Calculated properties

- holmium oxysulfide (#164): DFT-r2SCAN average phonon frequency of the Ho atoms 140 cm⁻¹, average phonon frequency of the O atoms 429 cm⁻¹, average phonon frequency of the S atoms 249 cm⁻¹
- aluminum nitride (#160): DFT-HSE06 optical dielectric constant 4.19, refractive index n 2.05, optical birefringence 0.017, reflectance R (hν < Eg) 0.118, electronic dipole polarizability 2.56 Å³ per formula unit [lab value: AlN (P63mc): electronic permittivity 4.6, refractive index 2.15 (at 413.3 nm)]